First-principles data

When monoclinic mercuric tungstate (P2/c, no. 13) is calculated with r²SCAN, the aa component of the lattice thermal conductivity tensor at 300 K (BTE with r2SCAN force constants) is 2.46 W/mK, the phonon thermal conductivity along b at 300 K from r²SCAN Boltzmann transport calculations is 1.31 W/mK, the c-axis κ_lat at 300 K from first-principles Boltzmann transport (r²SCAN) is 3.94 W/mK, the Λ50 at 300 K (phonon BTE, r2SCAN) is 4.6 nm, the κL (avg., isotopically pure, 300 K, r2SCAN-BTE) is 2.58 W/mK and the 4-phonon to total scattering rate ratio for heat-carrying modes (phonon BTE, r2SCAN, 300 K) is 10.8 %.